| formula | space group | system | functional | volume per atom [A^3/atom] |
|---|---|---|---|---|
| Hg₃PI₃ | Pm, no. 6 | - | PBEsol | 35 |
| Na₃Mn₂BiO₆ | C2/m, no. 12 | at a pressure of 15 GPa | CHGNet 0.3.0 (machine-learned potential) | 11 |